DFT results

compound	space group	method	result
GaGe2Ru3	P212121	DFT (r2SCAN)	mass per unit volume 10.15 g/cm^3; signed distance to the hull of all other phases (positive above) 10 meV/atom; cohesive energy of the solid 5.20 eV/atom; DOS at the Fermi level 0.45 per eV per atom
Ga3Lu	P63/mmc	DFT (r2SCAN)	mass per unit volume 8.77 g/cm^3; signed distance to the hull of all other phases (positive above) 14 meV/atom; cohesive energy of the solid 3.70 eV/atom; DOS at the Fermi level 0.26 per eV per atom
Li2Se4SiZn	I-42m	r2SCAN+rVV10	mass per unit volume 3.98 g/cm^3; signed distance to the hull of all other phases (positive above) 23 meV/atom; cohesive energy of the solid 3.52 eV/atom
Fe4GeTe	P-62m	DFT (r2SCAN)	mass per unit volume 7.01 g/cm^3; signed distance to the hull of all other phases (positive above) 152 meV/atom; cohesive energy of the solid 4.08 eV/atom; DOS at the Fermi level 0.56 per eV per atom
La2Pd2Sn	P4/mbm	DFT (r2SCAN)	mass per unit volume 8.17 g/cm^3; cohesive energy of the solid 4.82 eV/atom; DOS at the Fermi level 0.516 per eV per atom
ScSi2Th2	P4/mbm	DFT (r2SCAN)	mass per unit volume 7.86 g/cm^3; signed distance to the hull of all other phases (positive above) 11 meV/atom; cohesive energy of the solid 5.77 eV/atom; DOS at the Fermi level 0.91 per eV per atom
GaO3V	P63/mmc	r2SCAN+U	mass per unit volume 5.40 g/cm^3; signed distance to the hull of all other phases (positive above) 63 meV/atom
Th(CO3)(OH)2	P21	r2SCAN+rVV10	mass per unit volume 6.31 g/cm^3; cohesive energy of the solid 5.91 eV/atom
Co11Fe8Ge4	P-42m	DFT (r2SCAN)	mass per unit volume 8.46 g/cm^3; signed distance to the hull of all other phases (positive above) 21 meV/atom; cohesive energy of the solid 4.74 eV/atom; DOS at the Fermi level 0.18 per eV per atom
Cu2LaSi2	I4/mmm	DFT (r2SCAN)	mass per unit volume 6.28 g/cm^3; signed distance to the hull of all other phases (positive above) -60 meV/atom; cohesive energy of the solid 4.83 eV/atom; DOS at the Fermi level 0.28 per eV per atom
In2N5Sc6	P63/mmc	DFT (r2SCAN)	mass per unit volume 5.13 g/cm^3; signed distance to the hull of all other phases (positive above) 33 meV/atom; cohesive energy of the solid 5.82 eV/atom; DOS at the Fermi level 0.23 per eV per atom
Ga3AsTe3	R3m	r2SCAN+rVV10	mass per unit volume 5.58 g/cm^3; signed distance to the hull of all other phases (positive above) 31 meV/atom; cohesive energy of the solid 3.18 eV/atom
TiRuB3	R-3m	DFT (r2SCAN)	mass per unit volume 6.59 g/cm^3; signed distance to the hull of all other phases (positive above) 162 meV/atom; cohesive energy of the solid 6.56 eV/atom; DOS at the Fermi level 0.35 per eV per atom
Bi3OTe3	P63/m	r2SCAN+rVV10	mass per unit volume 7.51 g/cm^3; signed distance to the hull of all other phases (positive above) 133 meV/atom; cohesive energy of the solid 2.96 eV/atom; DOS at the Fermi level 0.17 per eV per atom
O7PTaTi	Pc	DFT (r2SCAN)	mass per unit volume 5.42 g/cm^3; cohesive energy of the solid 6.50 eV/atom
RhIrP	P4/nmm	DFT (r2SCAN)	mass per unit volume 12.81 g/cm^3; signed distance to the hull of all other phases (positive above) -3 meV/atom; cohesive energy of the solid 5.98 eV/atom; DOS at the Fermi level 0.27 per eV per atom
BGeLiMgO5	Pbam	r2SCAN+rVV10	mass per unit volume 4.09 g/cm^3; cohesive energy of the solid 5.61 eV/atom
AsHf6Sc3Te23Ti3	P31m	DFT (r2SCAN)	mass per unit volume 6.19 g/cm^3; signed distance to the hull of all other phases (positive above) 92 meV/atom; cohesive energy of the solid 4.23 eV/atom; DOS at the Fermi level 0.33 per eV per atom
Cu4Ga	I4/m	DFT (r2SCAN)	mass per unit volume 8.98 g/cm^3; signed distance to the hull of all other phases (positive above) 6 meV/atom; cohesive energy of the solid 3.76 eV/atom; DOS at the Fermi level 0.29 per eV per atom
BSe	C2/m	r2SCAN+rVV10	mass per unit volume 4.48 g/cm^3; signed distance to the hull of all other phases (positive above) -53 meV/atom; cohesive energy of the solid 4.74 eV/atom
C2HfS3Ti3	R3m	DFT (r2SCAN)	mass per unit volume 5.47 g/cm^3; signed distance to the hull of all other phases (positive above) 159 meV/atom; cohesive energy of the solid 6.25 eV/atom; DOS at the Fermi level 0.58 per eV per atom
LaMnO6Sb	P312	r2SCAN+U	mass per unit volume 5.74 g/cm^3; signed distance to the hull of all other phases (positive above) -44 meV/atom
Be2C2Si	P-4m2	DFT (r2SCAN)	mass per unit volume 2.87 g/cm^3; signed distance to the hull of all other phases (positive above) 241 meV/atom; cohesive energy of the solid 5.55 eV/atom
BiLuO4	P4/nbm	r2SCAN+rVV10	mass per unit volume 9.93 g/cm^3; signed distance to the hull of all other phases (positive above) -34 meV/atom; cohesive energy of the solid 5.35 eV/atom